Calculated properties

Sn7S6Se (space group R-3), +2.25% biaxial strain in the (11-20) plane | PET-MAD-S 1.6 (machine-learned potential) | volume: 26.1 Å³ per atom
GaFeCu₂Se₄ (space group I4̄2m, no. 121) | GGA-PBEsol | density of states within about 0.2 eV of the Fermi level: 0.549 states/eV per atom | spin polarisation near the Fermi level: -16.50 % | largest spin moment on one atom: 3.106 μB
YAuOS (space group Cmme) | SevenNet-0 (machine-learned potential) | shear modulus (Hill average): 29.61 GPa | Young's modulus (Hill average): 79.78 GPa | Poisson's ratio (Hill average): 0.347 | longitudinal speed of sound in a polycrystal: 4.033 km/s | transverse speed of sound in a polycrystal: 1.951 km/s | elastic Debye temperature: 249.9 K
Nb5Au3 (space group P4/mmm) | r²SCAN | energy of formation: -0.14 eV per atom
Pt5Co2Sn (space group I4/mmm) | MACE-MPA-0 (machine-learned potential) | shear modulus (Hill average): 62.69 GPa | Young's modulus (Hill average): 171.0 GPa | elastic constant C11: 290.7 GPa | elastic constant C12: 188.6 GPa | elastic constant C13: 171.8 GPa | elastic constant C33: 248.0 GPa
Nb4VC3 (space group P63/mmc) | GGA-PBEsol | energy of formation: -0.44 eV per atom
TiY₃Ca₂O₈ (space group Cm, no. 8) | GGA-PBEsol | volume: 12.9 Å³ per atom
CdI2-type vanadium ditelluride, (0001) plane strained biaxially by +3% | r²SCAN+rVV10 | net moment: 0.46 μB per atom
C6Al2Cl10N2S4 (space group P-1), at 1.5 GPa | r²SCAN+rVV10 (remark: doubtful) | mean electron mass: 1.82 electron masses
W₅CoTa₄ (space group P4/mmm, no. 123) | PBEsol+DMFT | largest lasting moment of a d shell in the paramagnet: 0.956 μB | largest instantaneous moment of a d shell: 1.661 μB | mass enhancement of the quasiparticles: 1.780
Lu₈AsPS₄ (space group Amm2, no. 38) | MACE-MPA-0 (machine-learned potential) | lowest optical phonon at the zone centre (negative if imaginary): -58.27 cm⁻¹
Bi₂NiMn₆ (space group P6̄2m, no. 189) | LDA (remark: doubtful: it relaxed to a cell whose proportions differ from the given one's by over 8%) | net moment: 0.16 μB per atom